Simulation summary

1. Ga-As bond breaking by acid hydrolysis (H₃O⁺, aqueous) in the Ga(OH)₂(H₂O)-AsH₂ cluster model of GaAs, extra explicit H2O: 3, etchant: 1 mol/L, reaction type: hydrolysis: r2SCAN-D4/SMD//B3LYP-D4 (remark: this method missed its lab check; the metal has fewer neighbors than in many solids, so may react far more easily than its film; the metal may hold too few waters; ωB97M-V's barriers on metals are below measured ones) Gibbs energy barrier at 25 °C (largest rise from the reactants or any minimum reached first) 60.8 kJ/mol, log10 of the Eyring rate per bond in s⁻¹ (25 °C, 1 mol/L of etchant) 2.1
2. reaction Ru(acac)2(CO)2(g) + 2 SiH4(g) → Ru(s) + 2 SiH3OC(CH3)(CHC(CH3)(O))(g) + 1/4 Hacac(g) + 3/4 CO2(g), Hacac: acetylacetone (enol), acac: acetylacetonate: ωB97M-V with measured sublimation enthalpies (remark: this method missed its lab check) reaction enthalpy at 298 K -1.75 eV
3. H-terminated Si(001)-(2×1), band of the Ge-B stretch of BH2 bonded to two Ge (mixed with the skeletal bend at GeH bonded to B, Ge and two Si; the higher in wavenumber of 2 such; one mode per cell) at the reacting site after the step BH3(g) + H* → BH2* + H2(g) (at a surface Ge atom next to Ge), supercell cross-section 2.4 nm²: r2SCAN+rVV10 (remark: not checked against measurements; this method's intensities are noisy on Si and Ge, and weak ones by twofold or more; the product may have lower forms) infrared intensity (per cell, field normal to the surface) 0.1 km/mol
4. Y₃ReB₇ [Cmcm, orthorhombic], crystal structure from r2SCAN, cell edges a, c, b in order of increasing length: DFT (r2SCAN) product ρλ of resistivity and mean free path (constant mean free path, along a) 25.7 ×10⁻¹⁶ Ω m², product ρλ of resistivity and mean free path (constant mean free path, along b) 46.1 ×10⁻¹⁶ Ω m², product ρλ of resistivity and mean free path (constant mean free path, along c) 47.2 ×10⁻¹⁶ Ω m², product ρλ of resistivity and mean free path (constant mean free path, from the conductivity's mean over directions) 36.7 ×10⁻¹⁶ Ω m²
5. layered hexagonal (held flat) Al0.67Sc0.33N with Ga on 16.7% of the cation sites, stress-free, one quasi-random Al24Sc16Ga8N48 cell: HSE06 on r2SCAN+rVV10 geometries (remark: this method missed its lab check) calculated band gap (counting any defect levels) 2.85 eV
6. AlI₂(a) → AlI(a) + I(a) on the Al-terminated (110) face of Al₃Ta: harmonic transition-state theory on RPBE//rev-vdW-DF2 (remark: the surface itself rearranges) log10 of the backward rate constant in s⁻¹ (300 °C, per site at unit coverages) 12.5
7. [MoCl₂(OH)₃(H₂O)]⁻(aq), geometry: octahedral, multiplicity: 3: ωB97M-V/SMD//B3LYP-D4 with 12 explicit outer waters total intrinsic atomic orbital charge on the outer waters -0.14 e
8. (0001)-oriented wurtzite-type AlN between B-terminated ZrB₂(0001) electrodes at zero bias, monodomain ferroelectric 8 cation layers thick, AlB₂-type ZrB₂ constrained to its in-plane lattice, abrupt interfaces: r2SCAN+rVV10 (remark: this method missed its lab check; includes any change in the interface's bonding) change in the electron barrier on polarization switching (pointing away from the electrode minus toward it) -1.40 eV, change in the electron barrier on polarization switching (pointing away from the electrode minus toward it, scaled to a thick film) -1.33 eV, effective screening length -0.044 Å
9. CO₂ on amorphous SiO₂ with 4.1 OH/nm², coverage 0.69 per nm², reacted: its C on 1 O, 1 of its O on 1 Si, inserted into a surface bond, and in the surface 1 Si-O bond opened: HSE06-D3//r2SCAN+rVV10 (remark: the same calculation in r2SCAN+rVV10 missed its lab check; one small patch, and a learned potential made the glass; the surface is metastable, as it has a lower form; other products may be lower) reactive adsorption energy from the gas (negative if exothermic) -0.50 eV
10. non-crystalline In–Ga–Zn oxide with [In]:[Ga]:[Zn] = 3:2:1, O atom (bonded to 3 In and 1 Zn; 3.59 Å from the defect) at interstitial H (charge +1; as a hydroxyl; nearest metals Zn at 2.4 Å, Ga at 2.5 Å, In at 2.6 Å, In at 2.9 Å and Ga at 3.0 Å): HSE06 on r2SCAN geometries (remark: such values missed their lab check; a learned potential made the glass) quadrupole coupling C_Q of ¹⁷O 3.59 MHz
11. beta-silicon nitride, Hᵢ defect, spin state with total moment 0 μB for defect charge +1 and 1 μB for defect charge 0, metastable form of the defect at charge +1: hybrid DFT (HSE06) (remark: one charge is never the lowest (negative U)) mass-weighted displacement ΔQ between the charge states (+1/0) 1.92 amu^½ Å, largest displacement of an atom between the charge states (+1/0) 1.18 Å
12. bare (110) face of tungsten, (cyclopentadienyl)tris(dimethylamido)hafnium adsorbed on a full inhibitor layer of CF3COOH (bound by CF3COOH → C2OF3* + O* + ½ H2; 3.4 per nm²), simulation cell cross-section 1.48 nm²: transition-state theory on rev-vdW-DF2//r2SCAN+rVV10 (remark: not checked against measurements; the adsorbed precursor is ionized, so this holds only at about one per cell; with estimated vibrations) Arrhenius activation energy of molecular desorption (250 °C) 1.03 eV, log10 of the rate constant of molecular desorption in s⁻¹ (150 °C) 6.8, log10 of the rate constant of molecular desorption in s⁻¹ (250 °C) 9.2, log10 of the rate constant of molecular desorption in s⁻¹ (350 °C) 10.7